Heusler InAu₂Y, r2SCAN lattice parameters and atomic positions; r²SCAN + spin-orbit coupling + Boltzmann transport with a constant mean free path (remark: not checked against measurements); three-axis average of the transverse orbital MR at a field-mean free path product of 100 T nm 1.1 %; three-axis average of the transverse orbital MR at a field-mean free path product of 1000 T nm 41 %; orbital Δρ/ρ (B ∥ I, three-axis average, Bℓ = 100 T nm) 0.67 %; orbital Δρ/ρ (B ∥ I, three-axis average, Bℓ = 1000 T nm) 19 %
HgCd₂ intermetallic [I4/mmm], r2SCAN lattice parameters and atomic positions; r²SCAN + Boltzmann transport with a constant mean free path (remark: not checked against measurements); three-axis average of the transverse orbital MR at a field-mean free path product of 100 T nm 2.2 %; three-axis average of the transverse orbital MR at a field-mean free path product of 1000 T nm 46 %; orbital Δρ/ρ (B ∥ I, three-axis average, Bℓ = 100 T nm) 1.6 %; orbital Δρ/ρ (B ∥ I, three-axis average, Bℓ = 1000 T nm) 24 %
V2C [Pbcn], r2SCAN structure, axes a < c < b; PBEsol + Boltzmann transport with a constant mean free path (remark: not checked against measurements); three-axis average of the transverse orbital MR at a field-mean free path product of 100 T nm 1.8 %; three-axis average of the transverse orbital MR at a field-mean free path product of 1000 T nm 61 %; orbital Δρ/ρ (B ∥ I, three-axis average, Bℓ = 100 T nm) 0.86 %; orbital Δρ/ρ (B ∥ I, three-axis average, Bℓ = 1000 T nm) 22 %
orthorhombic TiNiSi [Pnma], r2SCAN structure, axes b < a < c; HSE06 + Boltzmann transport with a constant mean free path (remark: not checked against measurements); three-axis average of the transverse orbital MR at a field-mean free path product of 100 T nm 4.7 %; three-axis average of the transverse orbital MR at a field-mean free path product of 1000 T nm 150 %; orbital Δρ/ρ (B ∥ I, three-axis average, Bℓ = 100 T nm) 1.0 %; orbital Δρ/ρ (B ∥ I, three-axis average, Bℓ = 1000 T nm) 15 %
LaOs2B2 [Fddd], r2SCAN structure, axes a < b < c; r²SCAN + spin-orbit coupling + Boltzmann transport with a constant mean free path (remark: not checked against measurements); three-axis average of the transverse orbital MR at a field-mean free path product of 100 T nm 1.2 %; three-axis average of the transverse orbital MR at a field-mean free path product of 1000 T nm 39 %; orbital Δρ/ρ (B ∥ I, three-axis average, Bℓ = 100 T nm) 0.29 %; orbital Δρ/ρ (B ∥ I, three-axis average, Bℓ = 1000 T nm) 7.4 %
lithium metal [Im3̄m], r2SCAN lattice parameters and atomic positions; HSE06 + Boltzmann transport with a constant mean free path (remark: not checked against measurements); three-axis average of the transverse orbital MR at a field-mean free path product of 100 T nm 0.001 %; three-axis average of the transverse orbital MR at a field-mean free path product of 1000 T nm 0.095 %; orbital Δρ/ρ (B ∥ I, three-axis average, Bℓ = 100 T nm) 0.001 %; orbital Δρ/ρ (B ∥ I, three-axis average, Bℓ = 1000 T nm) 0.080 %
scandium osmium boride ScOsB₂ [Pnma], r²SCAN meta-GGA geometry, axes labelled c, a, b from longest to shortest; LAK + Boltzmann transport with a constant mean free path (remark: not checked against measurements); three-axis average of the transverse orbital MR at a field-mean free path product of 100 T nm 1.7 %; three-axis average of the transverse orbital MR at a field-mean free path product of 1000 T nm 47 %; orbital Δρ/ρ (B ∥ I, three-axis average, Bℓ = 100 T nm) 1.1 %; orbital Δρ/ρ (B ∥ I, three-axis average, Bℓ = 1000 T nm) 19 %
SrIn2 [P63/mmc], r2SCAN structure; HSE06 + Boltzmann transport with a constant mean free path (remark: not checked against measurements); three-axis average of the transverse orbital MR at a field-mean free path product of 100 T nm 3.9 %; three-axis average of the transverse orbital MR at a field-mean free path product of 1000 T nm 150 %; orbital Δρ/ρ (B ∥ I, three-axis average, Bℓ = 100 T nm) 0.98 %; orbital Δρ/ρ (B ∥ I, three-axis average, Bℓ = 1000 T nm) 8.9 %
titanium platinum silicide TiPtSi [Pnma], r²SCAN meta-GGA geometry, axes labelled c, a, b from longest to shortest; HSE06 + Boltzmann transport with a constant mean free path (remark: not checked against measurements); three-axis average of the transverse orbital MR at a field-mean free path product of 100 T nm 5.9 %; three-axis average of the transverse orbital MR at a field-mean free path product of 1000 T nm 250 %; orbital Δρ/ρ (B ∥ I, three-axis average, Bℓ = 100 T nm) 1.2 %; orbital Δρ/ρ (B ∥ I, three-axis average, Bℓ = 1000 T nm) 22 %
Lu₂Au intermetallic [Pnma], r²SCAN meta-GGA geometry, axes labelled c, a, b from longest to shortest; r²SCAN + spin-orbit coupling + Boltzmann transport with a constant mean free path (remark: not checked against measurements); three-axis average of the transverse orbital MR at a field-mean free path product of 100 T nm 2.9 %; three-axis average of the transverse orbital MR at a field-mean free path product of 1000 T nm 69 %; orbital Δρ/ρ (B ∥ I, three-axis average, Bℓ = 100 T nm) 1.1 %; orbital Δρ/ρ (B ∥ I, three-axis average, Bℓ = 1000 T nm) 21 %
Rb₄Au₇Sn₂ intermetallic [R3̄m], r2SCAN lattice parameters and atomic positions; HSE06 + Boltzmann transport with a constant mean free path (remark: not checked against measurements); three-axis average of the transverse orbital MR at a field-mean free path product of 100 T nm 2.1 %; three-axis average of the transverse orbital MR at a field-mean free path product of 1000 T nm 44 %; orbital Δρ/ρ (B ∥ I, three-axis average, Bℓ = 100 T nm) 1.3 %; orbital Δρ/ρ (B ∥ I, three-axis average, Bℓ = 1000 T nm) 31 %
B2 nickel monoaluminide [Pm3̄m], r2SCAN lattice parameters and atomic positions; HSE06 + Boltzmann transport with a constant mean free path (remark: not checked against measurements); three-axis average of the transverse orbital MR at a field-mean free path product of 100 T nm 0.45 %; three-axis average of the transverse orbital MR at a field-mean free path product of 1000 T nm 12 %; orbital Δρ/ρ (B ∥ I, three-axis average, Bℓ = 100 T nm) 0.11 %; orbital Δρ/ρ (B ∥ I, three-axis average, Bℓ = 1000 T nm) 5.0 %
BaCu8As4 [I4/m], r2SCAN structure; HSE06 + Boltzmann transport with a constant mean free path (remark: not checked against measurements); three-axis average of the transverse orbital MR at a field-mean free path product of 100 T nm 2.6 %; three-axis average of the transverse orbital MR at a field-mean free path product of 1000 T nm 55 %; orbital Δρ/ρ (B ∥ I, three-axis average, Bℓ = 100 T nm) 1.4 %; orbital Δρ/ρ (B ∥ I, three-axis average, Bℓ = 1000 T nm) 26 %
Cu₂Bi₂YO₄Se₂ [I4/mmm], r2SCAN lattice parameters and atomic positions; r²SCAN + spin-orbit coupling + Boltzmann transport with a constant mean free path (remark: not checked against measurements); three-axis average of the transverse orbital MR at a field-mean free path product of 100 T nm 1.5 %; three-axis average of the transverse orbital MR at a field-mean free path product of 1000 T nm 48 %; orbital Δρ/ρ (B ∥ I, three-axis average, Bℓ = 100 T nm) 0.23 %; orbital Δρ/ρ (B ∥ I, three-axis average, Bℓ = 1000 T nm) 5.0 %
Heusler GaTaNi₂, r2SCAN lattice parameters and atomic positions; r²SCAN + spin-orbit coupling + Boltzmann transport with a constant mean free path (remark: not checked against measurements; the lattice has imaginary phonons at 295 K in one or more functionals); three-axis average of the transverse orbital MR at a field-mean free path product of 100 T nm 0.54 %; three-axis average of the transverse orbital MR at a field-mean free path product of 1000 T nm 34 %; orbital Δρ/ρ (B ∥ I, three-axis average, Bℓ = 100 T nm) 0.16 %; orbital Δρ/ρ (B ∥ I, three-axis average, Bℓ = 1000 T nm) 3.4 %
D019 Ir₃W, r2SCAN lattice parameters and atomic positions; PBEsol + Boltzmann transport with a constant mean free path (remark: not checked against measurements); three-axis average of the transverse orbital MR at a field-mean free path product of 100 T nm 0.88 %; three-axis average of the transverse orbital MR at a field-mean free path product of 1000 T nm 28 %; orbital Δρ/ρ (B ∥ I, three-axis average, Bℓ = 100 T nm) 0.23 %; orbital Δρ/ρ (B ∥ I, three-axis average, Bℓ = 1000 T nm) 5.4 %
C11b PdTi₂, r2SCAN lattice parameters and atomic positions; LAK + Boltzmann transport with a constant mean free path (remark: not checked against measurements); three-axis average of the transverse orbital MR at a field-mean free path product of 100 T nm 0.52 %; three-axis average of the transverse orbital MR at a field-mean free path product of 1000 T nm 19 %; orbital Δρ/ρ (B ∥ I, three-axis average, Bℓ = 100 T nm) 0.29 %; orbital Δρ/ρ (B ∥ I, three-axis average, Bℓ = 1000 T nm) 9.9 %
Mg₂Rh intermetallic [I4/mmm], r2SCAN lattice parameters and atomic positions; r²SCAN + spin-orbit coupling + Boltzmann transport with a constant mean free path (remark: not checked against measurements); three-axis average of the transverse orbital MR at a field-mean free path product of 100 T nm 0.46 %; three-axis average of the transverse orbital MR at a field-mean free path product of 1000 T nm 17 %; orbital Δρ/ρ (B ∥ I, three-axis average, Bℓ = 100 T nm) 0.18 %; orbital Δρ/ρ (B ∥ I, three-axis average, Bℓ = 1000 T nm) 8.9 %
Mo₆LuSe₈ Chevrel phase, r2SCAN lattice parameters and atomic positions; LAK + Boltzmann transport with a constant mean free path (remark: not checked against measurements); three-axis average of the transverse orbital MR at a field-mean free path product of 100 T nm 1.5 %; three-axis average of the transverse orbital MR at a field-mean free path product of 1000 T nm 40 %; orbital Δρ/ρ (B ∥ I, three-axis average, Bℓ = 100 T nm) 0.71 %; orbital Δρ/ρ (B ∥ I, three-axis average, Bℓ = 1000 T nm) 26 %
Y₅Ru₂ intermetallic [C2/c], r2SCAN-relaxed structure, b < c < a; r²SCAN + spin-orbit coupling + Boltzmann transport with a constant mean free path (remark: not checked against measurements); three-axis average of the transverse orbital MR at a field-mean free path product of 100 T nm 5.0 %; three-axis average of the transverse orbital MR at a field-mean free path product of 1000 T nm 110 %; orbital Δρ/ρ (B ∥ I, three-axis average, Bℓ = 100 T nm) 2.5 %; orbital Δρ/ρ (B ∥ I, three-axis average, Bℓ = 1000 T nm) 45 %
ZrRhGa intermetallic [P6̄2m], r2SCAN lattice parameters and atomic positions; r²SCAN + spin-orbit coupling + Boltzmann transport with a constant mean free path (remark: not checked against measurements); three-axis average of the transverse orbital MR at a field-mean free path product of 100 T nm 1.4 %; three-axis average of the transverse orbital MR at a field-mean free path product of 1000 T nm 43 %; orbital Δρ/ρ (B ∥ I, three-axis average, Bℓ = 100 T nm) 0.50 %; orbital Δρ/ρ (B ∥ I, three-axis average, Bℓ = 1000 T nm) 12 %
RhGa₃ intermetallic [Cmcm], r2SCAN-optimized geometry with lattice parameters a < c < b; LAK + Boltzmann transport with a constant mean free path (remark: not checked against measurements); three-axis average of the transverse orbital MR at a field-mean free path product of 100 T nm 1.1 %; three-axis average of the transverse orbital MR at a field-mean free path product of 1000 T nm 37 %; orbital Δρ/ρ (B ∥ I, three-axis average, Bℓ = 100 T nm) 0.62 %; orbital Δρ/ρ (B ∥ I, three-axis average, Bℓ = 1000 T nm) 15 %
L12 Al3Sc [Pm-3m], r2SCAN structure; r²SCAN + Boltzmann transport with a constant mean free path (remark: not checked against measurements); three-axis average of the transverse orbital MR at a field-mean free path product of 100 T nm 0.44 %; three-axis average of the transverse orbital MR at a field-mean free path product of 1000 T nm 18 %; orbital Δρ/ρ (B ∥ I, three-axis average, Bℓ = 100 T nm) 0.30 %; orbital Δρ/ρ (B ∥ I, three-axis average, Bℓ = 1000 T nm) 12 %
strontium gold germanide SrAu₃Ge [P4/nmm], r2SCAN lattice parameters and atomic positions; PBEsol + Boltzmann transport with a constant mean free path (remark: not checked against measurements); three-axis average of the transverse orbital MR at a field-mean free path product of 100 T nm 2.3 %; three-axis average of the transverse orbital MR at a field-mean free path product of 1000 T nm 55 %; orbital Δρ/ρ (B ∥ I, three-axis average, Bℓ = 100 T nm) 1.1 %; orbital Δρ/ρ (B ∥ I, three-axis average, Bℓ = 1000 T nm) 23 %
Ta2Be17 [R-3m], r2SCAN structure; LAK + Boltzmann transport with a constant mean free path (remark: not checked against measurements); three-axis average of the transverse orbital MR at a field-mean free path product of 100 T nm 1.7 %; three-axis average of the transverse orbital MR at a field-mean free path product of 1000 T nm 44 %; orbital Δρ/ρ (B ∥ I, three-axis average, Bℓ = 100 T nm) 1.1 %; orbital Δρ/ρ (B ∥ I, three-axis average, Bℓ = 1000 T nm) 35 %
B2 LuIr [Pm-3m], r2SCAN structure; PBEsol + Boltzmann transport with a constant mean free path (remark: not checked against measurements); three-axis average of the transverse orbital MR at a field-mean free path product of 100 T nm 5.8 %; three-axis average of the transverse orbital MR at a field-mean free path product of 1000 T nm 95 %; orbital Δρ/ρ (B ∥ I, three-axis average, Bℓ = 100 T nm) 0.41 %; orbital Δρ/ρ (B ∥ I, three-axis average, Bℓ = 1000 T nm) 2.5 %
Ca₃Cu₂Al₇ intermetallic [R3̄m], r2SCAN lattice parameters and atomic positions; LAK + Boltzmann transport with a constant mean free path (remark: not checked against measurements); three-axis average of the transverse orbital MR at a field-mean free path product of 100 T nm 2.4 %; three-axis average of the transverse orbital MR at a field-mean free path product of 1000 T nm 55 %; orbital Δρ/ρ (B ∥ I, three-axis average, Bℓ = 100 T nm) 1.0 %; orbital Δρ/ρ (B ∥ I, three-axis average, Bℓ = 1000 T nm) 18 %
CuAl2-type dichromium boride, r2SCAN lattice parameters and atomic positions; r²SCAN + Boltzmann transport with a constant mean free path (remark: not checked against measurements; the lattice has imaginary phonons at 295 K in one or more functionals); three-axis average of the transverse orbital MR at a field-mean free path product of 100 T nm 1.9 %; three-axis average of the transverse orbital MR at a field-mean free path product of 1000 T nm 44 %; orbital Δρ/ρ (B ∥ I, three-axis average, Bℓ = 100 T nm) 1.0 %; orbital Δρ/ρ (B ∥ I, three-axis average, Bℓ = 1000 T nm) 19 %
SrPtIn2 [Cmcm], r2SCAN structure, axes a < c < b; LAK + Boltzmann transport with a constant mean free path (remark: not checked against measurements); three-axis average of the transverse orbital MR at a field-mean free path product of 100 T nm 1.6 %; three-axis average of the transverse orbital MR at a field-mean free path product of 1000 T nm 45 %; orbital Δρ/ρ (B ∥ I, three-axis average, Bℓ = 100 T nm) 0.51 %; orbital Δρ/ρ (B ∥ I, three-axis average, Bℓ = 1000 T nm) 14 %
LuNiPb intermetallic [P6̄2m], r2SCAN lattice parameters and atomic positions; PBEsol + Boltzmann transport with a constant mean free path (remark: not checked against measurements); three-axis average of the transverse orbital MR at a field-mean free path product of 100 T nm 1.1 %; three-axis average of the transverse orbital MR at a field-mean free path product of 1000 T nm 37 %; orbital Δρ/ρ (B ∥ I, three-axis average, Bℓ = 100 T nm) 0.50 %; orbital Δρ/ρ (B ∥ I, three-axis average, Bℓ = 1000 T nm) 14 %
PbZr₂C MAX phase, r2SCAN lattice parameters and atomic positions; HSE06 + Boltzmann transport with a constant mean free path (remark: not checked against measurements); three-axis average of the transverse orbital MR at a field-mean free path product of 100 T nm 1.3 %; three-axis average of the transverse orbital MR at a field-mean free path product of 1000 T nm 36 %; orbital Δρ/ρ (B ∥ I, three-axis average, Bℓ = 100 T nm) 0.67 %; orbital Δρ/ρ (B ∥ I, three-axis average, Bℓ = 1000 T nm) 11 %
silver copper oxide AgCuO₂ [C2/m], r2SCAN-relaxed structure, b < c < a; r²SCAN + Boltzmann transport with a constant mean free path (remark: not checked against measurements; its Fermi surface is small, so slight doping could change this greatly; it has a gap, or nearly one, in some functional, so may be no metal; the lattice has imaginary phonons at 295 K in one or more functionals); three-axis average of the transverse orbital MR at a field-mean free path product of 100 T nm 2.1 %; three-axis average of the transverse orbital MR at a field-mean free path product of 1000 T nm 100 %; orbital Δρ/ρ (B ∥ I, three-axis average, Bℓ = 100 T nm) 0.61 %; orbital Δρ/ρ (B ∥ I, three-axis average, Bℓ = 1000 T nm) 17 %